Calculated properties

With DFT-PBEsol, we obtain for polar orthorhombic (Pca21) Hf₀.₅Zr₀.₅O₂ with Ce on 6.25% of the cation sites (stress-free, one quasi-random Hf15Zr15Ce2O64 cell) (remark: not checked against measurements) a bulk modulus K (VRH) of 212 GPa and an arithmetic mean of the Voigt and Reuss shear moduli of 103 GPa.
Calculations on dual cation-doped m-ZrO₂ (P21/c) with Gd on 12.5% and Si on 6.25% of cation sites and charge-compensating vacancies on 3.12% of O sites (stress-free, one quasi-random Zr26Gd4Si2O62 cell) with r²SCAN+rVV10 (remark: not checked against measurements) yield a bulk modulus K (VRH) of 167 GPa and an arithmetic mean of the Voigt and Reuss shear moduli of 76 GPa.
With r²SCAN+rVV10, we obtain for polar orthorhombic (Pca21) Hf₀.₅Zr₀.₅O₂ with Sc on 3.12% of the cation sites and P on 3.12% of the cation sites (stress-free, one quasi-random Hf15Zr15ScPO64 cell) (remark: not checked against measurements) a bulk modulus K (VRH) of 205 GPa and an arithmetic mean of the Voigt and Reuss shear moduli of 103 GPa.
Calculations on tetragonal (P42/nmc) HfO2 with Ce on 6.25% of the cation sites, with the dopants filling adjacent cation planes in turn, normal to the polar phase's c axis (stress-free, Hf30Ce2O64 cell) with r²SCAN+rVV10 (remark: not checked against measurements) yield a bulk modulus K (VRH) of 204 GPa and an arithmetic mean of the Voigt and Reuss shear moduli of 70 GPa.
Calculations on Mn-doped polar orthorhombic ZrO₂ (Pca2₁) with Mn on 6.25% of cation sites and charge-compensating vacancies on 3.12% of O sites (stress-free, one quasi-random Zr30Mn2O62 cell) with DFT (LDA) (remark: not checked against measurements) yield a bulk modulus K (VRH) of 208 GPa and an arithmetic mean of the Voigt and Reuss shear moduli of 94 GPa.
With r²SCAN+rVV10, we obtain for tetragonal (P42/nmc) HfO2 with Gd on 12.5% of the cation sites and Nb on 12.5% of the cation sites (stress-free, one quasi-random Hf24Gd4Nb4O64 cell) (remark: not checked against measurements; the tetragonal cell is distorted, and is tetragonal only on average) a bulk modulus K (VRH) of 203 GPa and an arithmetic mean of the Voigt and Reuss shear moduli of 61 GPa.
With r²SCAN+rVV10, we obtain for polar orthorhombic (Pca21) Hf0.5Zr0.5O2 with Ge on 3.12% of the cation sites (stress-free, one quasi-random Zr16Hf15GeO64 cell) (remark: not checked against measurements) a bulk modulus K (VRH) of 211 GPa and an arithmetic mean of the Voigt and Reuss shear moduli of 109 GPa.
Calculations on Sc-doped polar orthorhombic Hf₀.₇₅Zr₀.₂₅O₂ (Pca2₁) with Sc on 6.25% of cation sites and charge-compensating vacancies on 1.56% of O sites (stress-free, one quasi-random Hf23Zr7Sc2O63 cell) with DFT (r2SCAN) (remark: not checked against measurements) yield a bulk modulus K (VRH) of 215 GPa and an arithmetic mean of the Voigt and Reuss shear moduli of 109 GPa.
Calculations on monoclinic (P21/c) ZrO2 with Cr on 18.8% of the cation sites and compensating vacancies on 4.69% of the O sites (stress-free, one quasi-random Zr26Cr6O61 cell) with r²SCAN+rVV10 (remark: not checked against measurements) yield a bulk modulus K (VRH) of 192 GPa and an arithmetic mean of the Voigt and Reuss shear moduli of 84 GPa.
Calculations on Hf₀.₅Zr₀.₅O₂ in the polar orthorhombic Pca2_1 structure doped with Ge at 6.25% of cation sites and containing uncompensated O vacancies at 1.56% of O sites (stress-free, one quasi-random Hf15Zr15Ge2O63 cell) with DFT-PBEsol (remark: not checked against measurements) yield a bulk modulus K (VRH) of 193 GPa and an arithmetic mean of the Voigt and Reuss shear moduli of 95 GPa.
With DFT (r2SCAN), we obtain for Dy-doped polar orthorhombic ZrO₂ (Pca2₁) with Dy on 18.8% of cation sites and charge-compensating vacancies on 4.69% of O sites (stress-free, one quasi-random Zr26Dy6O61 cell) (remark: not checked against measurements; the polar phase is strongly distorted; a more distorted form of the stress-free polar phase is lower) a bulk modulus K (VRH) of 190 GPa and an arithmetic mean of the Voigt and Reuss shear moduli of 79 GPa.
With hybrid DFT (HSE06), we obtain for Bi-doped polar orthorhombic ZrO₂ (Pca2₁) with Bi on 18.8% of cation sites and charge-compensating vacancies on 4.69% of O sites (stress-free, one quasi-random Zr26Bi6O61 cell) (remark: not checked against measurements; a more distorted form of the stress-free polar phase is lower; uncertain, as one strain is very soft) a bulk modulus K (VRH) of 142 GPa and an arithmetic mean of the Voigt and Reuss shear moduli of 59 GPa.